Calculated properties

clean tungsten (110) surface, reaction Mo(NtBu)2(NMe2)2 → Mo(NtBu)2(NMe2)* + NMe2* (Mo(NtBu)2(NMe2)2 = bis(tert-butylimido)bis(dimethylamido)molybdenum), in-plane cell area 1.48 nm² by r2SCAN+rVV10 (remark: the saddle may be that of another motion) => Mo–N separation at the saddle point for the bond that breaks 3.36 Å, lower bound on ν_imag of the transition state 51 1/cm
amorphous Si3N4 with 4.3 NH2 and 4.3 NH per nm², reaction MoOF4 → MoOF3* + F* (opening one of the surface's Si-N bonds), 1.16 nm² cell by r2SCAN+rVV10 (remark: one patch of a glass that a learned potential made; the slab has a lower form) => Mo–N separation at the saddle point for the bond that forms 2.08 Å, F–Si separation at the saddle point for the bond that forms 2.26 Å, Mo–F separation at the saddle point for the bond that breaks 2.05 Å, N–Si separation at the saddle point for the bond that breaks 1.86 Å, lower bound on ν_imag of the transition state 137 1/cm
clean copper (111) surface, reaction Mo(NtBu)2(NMe2)2 → Mo(NtBu)(NMe2)2* + NtBu* (Mo(NtBu)2(NMe2)2 = bis(tert-butylimido)bis(dimethylamido)molybdenum), in-plane cell area 1.48 nm² by r2SCAN+rVV10 => Mo–N separation at the saddle point for the bond that breaks 2.79 Å, lower bound on ν_imag of the transition state 128 1/cm
AlN(0001) with every outermost Al atom capped, 75% by NH2 and 25% by NH3, reaction Mo(MeCp)(CO)2(NO) → Mo(MeCp)(CO)(NO)* + CO (Mo(MeCp)(CO)2(NO) = dicarbonyl(methylcyclopentadienyl)(nitrosyl)molybdenum), in-plane cell area 1.00 nm² by r2SCAN+rVV10 (remark: the polar slab has an unscreened field) => Mo–N separation at the saddle point for the bond that forms 2.74 Å, Mo–C separation at the saddle point for the bond that breaks 2.59 Å, lower bound on ν_imag of the transition state 55 1/cm, zero-point energy correction to the transition-state energy relative to the separated reactants -0.04 eV